- La$_3$NiGa$_{10}$ [Pmmm]: DFT (r2SCAN) mean interband ε2 from 800 to 2500 nm 33
- LiYW$_2$O$_8$ [P2/c]: DFT (r2SCAN) formation energy -2.75 eV/atom
- Mn$_4$AlSiC$_2$ [P$\bar{6}$m2]: DFT (r2SCAN) elastic constant (C11) 306 GPa, elastic constant (C12) 123 GPa, elastic constant (C13) 110 GPa, elastic constant (C33) 355 GPa, elastic constant (C44) 88.6 GPa
- Pa$_2$MgIr$_2$ [P4/mbm]: DFT (r2SCAN) electrons per atom (filled shells, Pa 6d) 3.4, band centre from the Fermi level (filled shells, Pa 6d) -2.89 eV, electrons per atom (filled shells, Pa 5f) 1.6, band centre from the Fermi level (filled shells, Pa 5f) -1.59 eV, electrons per atom (filled shells, Ir 5d) 7.8, band centre from the Fermi level (filled shells, Ir 5d) -3.25 eV